| formula | symmetry | system | functional | remark | result |
|---|---|---|---|---|---|
| HfZrTiS6 | P3m1, no. 156 | antimony at the sulfur position (Sb_{S}) (site 6 of 6), 1 in 24 | HSE06+D3(BJ) | doubtful: the run may have ended in a false, metastable or unconverged electronic or spin state | calculated gap between filled and empty levels 0.000 eV; net spin moment of the cell 0.000 μB; largest spin moment on one atom 0.000 μB |
| Ga2PSb | P1, no. 1 | indium at the gallium position (In_{Ga}) (site 4 of 6), 1 in 12 | GGA-PBEsol | - | calculated gap between filled and empty levels 0.000 eV |
| kesterite Cu2ZnGeTe4 | - | rhodium at the germanium position (Rh_{Ge}), 1 in 4 | HSE06 | - | calculated gap between filled and empty levels 0.000 eV |
| Ba2LaRh | P4/nmm, no. 129 | calcium at the barium position (Ca_{Ba}) (13-fold site), 1 in 16 | HSE06 | - | calculated gap between filled and empty levels 0.000 eV |
| SnGeSeTe | R3m, no. 160 | neutral antisite tellurium on the tin sublattice (Te_{Sn}), 28-atom cell | r²SCAN | - | calculated gap between filled and empty levels 0.000 eV |
| MgCu2SiS4 | Pmn21, no. 31 | ruthenium at the silicon position (Ru_{Si}), 1 in 4 | RS-DDH | - | calculated gap between filled and empty levels 1.784 eV |
| Sn3Si3N8 | P-6 | Bi substituting for Si, 1 in 6 | DD-RSH-CAM | - | calculated gap between filled and empty levels 0.000 eV |
| K2CdN12 | C2/m, no. 12 | neutral oxygen in an interstitial position (O_{i}), 45-atom cell | HSE06 | - | calculated gap between filled and empty levels 2.018 eV; net spin moment of the cell 2 μB; largest spin moment on one atom 0.633 μB |
| copper(I) tetracyanoborate (CuBC4N4) | P-43m, no. 215 | fluorine at the nitrogen position (F_{N}), 1 in 16 | DD-r²SCANH | - | calculated gap between filled and empty levels 4.619 eV |
| Cs2BrClF2 | I4mm, no. 107 | neutral bromine monovacancy (V_{Br}), 30-atom cell | RS-DDH | - | calculated gap between filled and empty levels 4.661 eV; net spin moment of the cell 1 μB; largest spin moment on one atom 0.536 μB |
| Ga3NP2 | R3, no. 146 | selenium at the phosphorus position (Se_{P}) (site 2 of 2), 1 in 8 | GGA-PBEsol | - | calculated gap between filled and empty levels 0.000 eV |
| InGa3P2As2 | Pmm2, no. 25 | neutral arsenic monovacancy (V_{As}) (next to 4 Ga), 32-atom cell | PBEsol+D3 | - | calculated gap between filled and empty levels 0.000 eV |
| Cu2CdGeTe4 | I-42m | Ag substituting for Cu, 1 in 8 | evGW0@r²SCAN | - | calculated gap between filled and empty levels 0.270 eV |
| ZnSb2 | P43212 | Al substituting for Zn, 1 in 8 | HSE06 | - | calculated gap between filled and empty levels 0.000 eV |
| CaNi4O8 | R-3m, no. 166 | iron at the nickel position (Fe_{Ni}) (site 1 of 2), 1 in 8 | r²SCAN | - | calculated gap between filled and empty levels 0.000 eV |
| Ti4AlN3 | P63/mmc | Ca substituting for Ti (3-fold site), 12.5% Ca | GGA-PBEsol | - | calculated gap between filled and empty levels 0.000 eV |
| Hg2PCl2 | C2/m, no. 12 | copper at the mercury position (Cu_{Hg}) (next to 1 Cl and 1 P), 1 in 12 | HSEsol | - | calculated gap between filled and empty levels 1.470 eV; net spin moment of the cell 1 μB; largest spin moment on one atom 0.587 μB |
| TiS2 | I41/amd | Pd substituting for Ti, 1 in 8 | HSE06 | - | calculated gap between filled and empty levels 0.191 eV |
| CsK11Ga12H12 | C2/m, no. 12 | close pair | r²SCAN | - | calculated gap between filled and empty levels 0.000 eV |
| MnPt3O8 | - | Cr substituting for Pt in a sheet, 1 in 9 | HISS | - | calculated gap between filled and empty levels 2.353 eV; net spin moment of the cell 11 μB; largest spin moment on one atom 2.889 μB |
| GaAl5As2Sb4 | P3m1 | neutral As vacancy (site 2 of 2), 48-atom cell | HSE06 | - | calculated gap between filled and empty levels 0.000 eV |
| Na3Mg2BiO6 | C2/m, no. 12 | - | HSE06 | - | calculated gap between filled and empty levels 3.713 eV |
| TaNbP2 | C2, no. 5 | - | r²SCAN+D3(BJ)-ATM | - | calculated gap between filled and empty levels 0.000 eV |
| tantalum pentoxide (Ta2O5) | Cmmm, no. 65 | iridium at the tantalum position (Ir_{Ta}), 1 in 8 | HSE06 | - | calculated gap between filled and empty levels 1.586 eV; net spin moment of the cell 2 μB |